Simulation summary

With LDA, we obtain for a neutral Zn-on-Cd antisite in MgCdZn2Se4 (Pmm2) (32-atom cell, from the pure elements) (remark: doubtful: it includes the strain energy of another functional's geometry) a formation energy E_f of -0.09 eV.